o-Hf0.5Zr0.5O2(100) on a-SiO2, Zr atom (bonded to 6 O at 1.97 to 2.25 Å; 2.4 Å from the defect's centre; 1.1 Å into the orthorhombic Hf0.5Zr0.5O2 from the interface) at an O vacancy (charge +2; 0.3 Å into the orthorhombic Hf0.5Zr0.5O2 from the interface) in a stack
functional: PBEsol ΔSCF on HSE06 geometries
remark: atoms' shifts narrowly missed their lab check; one small model of the interface; the alloy is an ordered stand-in; includes a wider rearrangement of the stack; atoms move off their sites; the defect has rebonded away from its first site
core-level Zr 3d binding-energy shift (relative to the same atom without the defect): 0.29 eV
initial-state part of the Zr 3d shift (relative to the same atom without the defect): 0.26 eV
final-state (screening) part of the Zr 3d shift (relative to the same atom without the defect): 0.03 eV

HfZrO4 in Pc, Al on Zr's site next to a vacancy of O, polar orthorhombic phase, Hf and Zr in alternate (001) planes, charge -1, on the O site with 2 Hf at 2.12 to 2.24 Å and 2 Zr at 2.15 to 2.26 Å, atom: Zr with 6 O at 2.06 to 2.27 Å, 2.1 Å from the defect
functional: HSE06 ΔSCF on r2SCAN geometries
remark: such values missed their lab check, which had only other elements
core-level Zr 3d binding-energy shift (relative to the perfect crystal): -1.75 eV

monoclinic O2Zr in P21/c, no. 14, N atom occupying an O lattice site next to H at an interstitial site (N_O–H_i), charge 0, on the O site with 3 Zr at 2.05 to 2.16 Å, atom: Zr with 6 O at 2.09 to 2.23 Å, 1 N at 2.13 Å and 1 H at 2.39 Å, 2.1 Å from the defect
functional: PBEsol ΔSCF on r2SCAN geometries
remark: such values missed their lab check, which had only other elements
core-level Zr 3d binding-energy shift (relative to the perfect crystal): -0.23 eV

amorphous SiO2 capped with amorphous ZrO2, Zr atom (bonded to 8 O at 2.04 to 2.53 Å; 2.1 Å into the amorphous ZrO2 from the interface) in a stack
functional: r2SCAN ΔSCF on HSE06 geometries
remark: atoms' shifts narrowly missed their lab check; one small model of the interface
core-level Zr 3d binding-energy shift (relative to the mean line inside the amorphous ZrO2): 0.33 eV